When tetragonal AgBGeSe₄ [I4̄] is calculated with SCAN (remark: doubtful: it includes the strain energy of another functional's geometry), the ΔEf is -0.21 eV per atom. We ran r2SCAN meta-GGA on LaIr2Ga2 [P4/nmm] and found that its ΔEf is -0.82 eV per atom. We ran MS2 on trigonal BaSrRh₂O₆ [P3m1] (remark: doubtful: it includes the strain energy of another functional's geometry) and found that its ΔEf is -1.85 eV per atom. We ran r²SCAN+rVV10 on SrCa3Au4 [P3m1] and found that its ΔEf is -0.55 eV per atom.